HISS run on C dangling bond (backed by three Si, a C adatom over a second-layer C) near the interface of nitrided SiO2 on the polar faces of 4H-SiC, 0.4 Å into the amorphous SiO2 from interface 1, the Si face, (0001), of 4H-SiC against nitrided SiO2 (remark: one site in one model; shallow levels aren't counted) finished: lowest-formation-energy charge state with the Fermi level at the valence band edge of 4H-SiC = 1 e, defect charge state with the Fermi level at the conduction band edge of 4H-SiC = 0.00 e